crystal  case  functional  remark  BE(In 3d5/2) relative to E_vac of the surface prior to adsorption (single-line experimental calibration) [eV]
InAs(110) (clean surface)  surface In atom (bonded to 3 As, and to N of the adsorbate; 0.2 Å below the adsorbate-free surface's top heavy atom) beside the adsorbed product of the step Hf(NMe2)4 → Hf(NMe2)3* + NMe2*, at a coverage of 0.64/nm²  r2SCAN ΔSCF on r2SCAN+rVV10 geometries  its lab check passed, but had no case like this; its calibration, in a metal, may not carry over; the product may have lower forms  448.66
hydroxylated bixbyite In2O3(111), with 3.4 bridging OH per nm²  surface In atom (bonded to 5 O, and to O of the adsorbate; 1.2 Å below the adsorbate-free surface's top heavy atom; In-O 2.09 to 2.48 Å, In-adsorbate O 2.12 Å) beside intact adsorbed HCOOH, coverage 0.56 per nm²  HSE06 ΔSCF on r2SCAN+rVV10 geometries  its calibration, in a metal, may not carry over; at best metastable, as a reacted form is lower  448.79